Computed values

[a mean-field microkinetic model on rev-vdW-DF2 (worse than guessing on published processes)] thermal ALD Mo on Mo(110), pulse sequence Mo(CH2CHCH2)4 → HI → H2, doses: 10 Pa for 2 s then 100 Pa for 10 s then 100 Pa for 10 s, with 5 s purges (remark: this model missed its lab check; the precursor already loosens a ligand as it lands; the model has no sink for the precursor's carbon, so any that stays limits growth; no growth of Mo, with solid MoC favoured; that may be false, as this functional puts deposition too far uphill): net growth per cycle (GPC) of Mo at 100 °C = 0.00 atoms/nm², net growth per cycle (GPC) of Mo at 200 °C = 0.00 atoms/nm², net growth per cycle (GPC) of Mo at 300 °C = 0.0055 atoms/nm²
[harmonic transition-state theory on r2SCAN+rVV10//rev-vdW-DF2] bond scission in COH* to give OH* and a carbon adatom on the Ru/Si-terminated (110) facet of RuSi in its CsCl-type phase (remark: the same calculation in rev-vdW-DF2 missed its lab check on barriers; the surface itself rearranges; a lower minimum than the products' lies just after the saddle): log10 kb (s⁻¹ per site, unit coverages) at 300 °C = -0.6
[ωB97X-D3(BJ)] gaseous ZnCl(OtBu)⁻, doublet, anion of: (tert-butoxo)chlorozinc: Zn–Cl separation = 2.314 Å, Zn–O separation = 1.896 Å, Cl–Zn–O valence angle = 119 °
[DFT-LDA] La-doped wurtzite GaN with La on 4.17% of cation sites, stress-free, one quasi-random Ga46La2N48 cell, uniform polarization reversal through the layered hexagonal structure (remark: the same calculation in r2SCAN+rVV10 missed its lab check; real films switch at far lower fields): intrinsic coercive field from max. dE/dP along the path, forward switching = 39.3 MV/cm, intrinsic switching field from the maximum slope of the energy path, backward = 39.3 MV/cm
[r2SCAN meta-GGA] amorphous oxide with a metal composition of In:Ga:Zn = 2:1:3, H atom (neighbours Zn at 1.61 Å (which has 3 O), Zn at 1.74 Å (4 O), Zn at 1.88 Å (4 O); nearest O at 2.17 and 2.47 Å) at interstitial H (charge 0; as H on metal; nearest metals Zn at 1.6 Å, Zn at 1.7 Å, Zn at 1.9 Å, Zn at 3.2 Å and Zn at 3.2 Å) (remark: a learned potential made the glass; the structure isn't a minimum in HSE06; this form is never the stable one in HSE06): spin-up minus spin-down s-electron count in the atomic PAW sphere = 0.110 electrons
[r2SCAN meta-GGA] wurtzite GaN (space group P63mc), B on Ga's site next to B on Ga's site, in its lowest form at each charge (remark: the pair may not be bound; its two charges lie on unlike sites or axes; not checked against measurements): (+1/0) CTL above the VBM = 0.43 eV, pressure coefficient of ε(+1/0) − EV = -44 meV/GPa, shift per unit pressure of the (+1/0) trap depth measured from the conduction band edge, EC − ET = 79 meV/GPa
[RPBE//rev-vdW-DF2] CH3N(CH2)CH2CH2N(CH3)CH3(ads) → CH3N(CH)CH2CH2N(CH3)CH3(ads) + H(ads) on CoAl(110) with mixed Al/Co termination (remark: not checked against measurements): reaction energy with each species adsorbed separately = -0.61 eV
[HSE06 hybrid DFT] vacancy-compensated Y-doped Pca2₁ Hf0.25Zr0.75O2, Y on 12.5% of cation sites and vacancies on 3.12% of O sites, stress-free, one quasi-random Zr21Hf7Y4O62 cell (remark: not checked against measurements; a more distorted form of the stress-free polar phase is lower): lattice parameter a = 5.258 Å, cell length b = 5.106 Å, c-axis lattice parameter = 5.129 Å
[DFT (PBEsol)] monoclinic (P21/c) HfO2 with Cr on 12.5% of the cation sites and compensating vacancies on 3.12% of the O sites, stress-free, one quasi-random Hf28Cr4O62 cell (remark: not checked against measurements; the gap is narrow, which makes responses unsure): direction-averaged optical permittivity = 5.19
[r2SCAN+rVV10] Mo-doped m-Hf0.5Zr0.5O2 (space group P21/c), 12.5% Mo and 6.25% charge-compensating vacancies on the cation sites, stress-free, one quasi-random Zr14Hf12Mo4O64 cell (remark: not checked against measurements): Hill bulk modulus, BH = 143 GPa, isotropic aggregate shear modulus, (GV + GR)/2 = 77 GPa
[PBE0-D3(BJ)//ωB97X-D3(BJ)] gas-phase dissociative ionization e⁻ + CuCp(thf) → CuCp⁺ + THF + 2 e⁻, thf: tetrahydrofuran (remark: not checked against measurements): thermochemical threshold Eth(0 K) = 8.52 eV
[transition-state theory on r2SCAN+rVV10] amorphous HfO2 surface bearing 6.7 OH groups per nm², reaction O-[C3H9Si]* + HfCp2Cl2 → O-Hf(C5H5)2Cl* + [C3H9Si]Cl (HfCp2Cl2 = dichlorobis(cyclopentadienyl)hafnium) at a full inhibitor layer of (dimethylamino)trimethylsilane (bound by SiMe3(NMe2) + H* → SiC3H9* + C2H7N; 2.5 per nm²), less one molecule per cell,, 1.19 nm² cell, gas at 10 Pa (remark: not checked against measurements; one patch of a glass that a learned potential made; with estimated vibrations): log10 of the net rate per site in s⁻¹ at 150 °C, ignoring competing reactions = -22.6, log10 of the net rate per site in s⁻¹ at 250 °C, ignoring competing reactions = -18.4, log10 of the net rate per site in s⁻¹ at 350 °C, ignoring competing reactions = -15.5
[DLPNO-CCSD(T)/CBS//B3LYP-D4 plus ωB97M-V/SMD solvation] breaking of the W-O bond in a cluster model of WO3, WO2(OH)-OWO2OH, on reaction with F⁻ in the aqueous phase, 3 further explicit waters, etchant at 1 mol/L, a path on which the metal first binds the new group (remark: this method missed its lab check; the change with temperature is unreliable; the metal has fewer neighbors than in many solids, so may react far more easily than its film; the metal may hold too few waters; ωB97M-V's barriers on metals are below measured ones; forms with a further bridge, which can be much lower, were left out): log10 of the per-bond transition state theory rate in s⁻¹ at 80 °C in 1 M etchant = 8.4
[r2SCAN + spin-orbit coupling] Ta4N5 (space group I4/m, tetragonal), r2SCAN structure: average Fermi velocity = 8.99 ×10⁵ m/s
[optB88-vdW//r2SCAN+rVV10] hydroxylated monoclinic ZrO2(-111) with 4.5 bridging OH nm⁻², reaction MoCl5 → MoCl4* + Cl* at a full inhibitor layer of (dimethylamino)trimethylsilane (bound by SiMe3(NMe2) + H* → SiC3H9* + C2H7N; 3.0 per nm²), 1.33 nm² cell (remark: not checked against measurements; from a constrained structure, not a true saddle; the top may be a constrained point on the way into the layer): transition-state energy relative to the separated reactants = 0.72 eV, increase in TS energy caused by the inhibitor, relative to the uninhibited surface, each at its best site = 3.45 eV
[BEEF-vdW on rev-vdW-DF2 geometries] clean Cu(100) single-crystal surface, ordered monolayer of the thiol C6H6S (R-SH → RS* + ½ H2, R = phenyl), 5.26 molecules per nm², 2 per cell (remark: not checked against measurements): WF of the uncoated surface = 4.74 eV
[detailed balance with unit sticking on r2SCAN+rVV10//rev-vdW-DF2] C2H2 on Al-terminated gamma-TiAl(110) (remark: the same calculation in rev-vdW-DF2 missed its lab check on binding energies; the slab's lower magnetic state isn't used): log10 of the desorption rate constant in s⁻¹ at 200 °C = -13.0, log10 of the desorption rate constant in s⁻¹ at 300 °C = -7.8, log10 of the desorption rate constant in s⁻¹ at 400 °C = -4.1
[r2SCAN meta-GGA] one excess Sr atom in organosilicate low-k dielectric (SiCOH) with 1/4 of bridges as CH2, charge +2, mean over cells (remark: not checked against measurements; the glass is a bond-switching model): Em for migration 10 Å away from the lowest-energy site = 1.50 eV
[CCSD(T)//PBE0-D3(BJ)] gas-phase reaction SiHMe3 + HF → SiMe3F + H2: ΔH_rxn at 298 K = -140.9 kJ mol⁻¹
[HSE06 ΔSCF] amorphous HfO2 on amorphous InGaZn4O7, Zn atom (bonded to 4 O at 1.94 to 2.05 Å; 5.9 Å into the amorphous InGaZn4O7 from the interface) in a stack (remark: atoms' shifts narrowly missed their lab check; one small model of the interface): Zn 2p core-level shift with respect to the mean binding energy in the a-InGaZn4O7 interior = -0.01 eV
[scalar-relativistic Hartree-Fock] single gas-phase pair of neutral Br and Re atoms, lowest electronic state found, relative to the separate atoms (remark: not checked against measurements): interatomic potential at 0.35 Å = 8958.8 eV, interatomic potential at 0.4 Å = 6133.4 eV, interatomic potential at 0.45 Å = 4330.3 eV, interatomic potential at 0.5 Å = 3101.7 eV, interatomic potential at 0.6 Å = 1621.7 eV, interatomic potential at 0.7 Å = 910.1 eV
[optB88-vdW//rev-vdW-DF2] elementary step *Al(CH3)3Cl + *WCl4 → *Al(CH3)2Cl + *W(CH3)Cl4 on the W(110) surface (remark: this method puts whole depositions too far uphill; a bond is so stretched that an adsorbate may be little more than its pieces): reaction energy with each species adsorbed separately = 0.22 eV
[r2SCAN+rVV10] vacancy-compensated Ga-doped Pca2₁ ZrO2, Ga on 6.25% of cation sites and vacancies on 1.56% of O sites, (001) film at +2% biaxial strain, one quasi-random Zr30Ga2O63 cell (remark: not checked against measurements): lattice parameter a = 5.366 Å, cell length b = 5.152 Å, c-axis lattice parameter = 5.021 Å
[r2SCAN meta-GGA] rhodium silicide (space group P2_13, cubic), freestanding 1.08-nm-thick (111)-oriented thin film, 16 atomic layers, unlike faces with the top one Rh-terminated and cut 0.81 Å above the next Si layer, 300 K, current along [1-21] (remark: not checked against measurements): ballistic conductance divided by width (Gb/W) = 2.90 G₀/nm, ballistic conductance per unit area = 0.208 ×10¹⁵ S/m², per-area ballistic conductance ratio (G/A)/(G/A)_bulk = 2.10, conductivity relative to bulk at the same constant relaxation time = 0.999